Simulation summary

When tetragonal InP(100) surface [P4₂/mnm, tetragonal] (film 7.2 angstroms in thickness) is calculated with PET-OMat-S (machine-learned potential), the surface energy γ is 0.38 J m⁻². When InP (F-43m) is measured, the surface energy is 0.86 J/m² (single crystal, (110) face, indentation bend fracture).
When trigonal La₃BiSe₂(101̄0) surface [P3̄m1, trigonal] (film 3.8 angstroms in thickness) is calculated with SevenNet-l3i5 (machine-learned potential), the surface energy γ is 0.81 J m⁻².
We ran HSEsol on the (010) surface of YIrSi [Pnma] (6.3 Å film) (remark: doubtful: it includes the strain energy of another functional's geometry) and found that its surface energy γ is 2.10 J m⁻².
When orthorhombic Ga₃NP₂(010) surface [Imm2, orthorhombic] (film 10.9 angstroms in thickness) is calculated with mBEEF (remark: doubtful: it includes the strain energy of another functional's geometry), the surface energy γ is 0.78 J m⁻².